Calculated properties

Formula  Space group  Case  Functional  Remark  Total magnetization of the cell [μ_B]  Maximum spin magnetic moment on a single atom [μ_B]
triclinic GaPOS3  No. 1  Cl incorporated on the O sublattice (Cl(O)), 25% Cl doping  mTASK  -  0.999  0.307
rhombohedral ordered InP0.75Sb0.25  No. 160  neutral Sb vacancy (V(Sb)), 32-site supercell  HISS  doubtful  0.500  0.050
tetragonal NaCd2InS4  No. 121  neutral antisite Na on the In sublattice (Na(In)), 32-site supercell  TASK  -  1.927  0.220
cubic Mg2HfO4  No. 227  N incorporated on the O sublattice (N(O)), 12.5% N doping  TPSS  -  1  0.604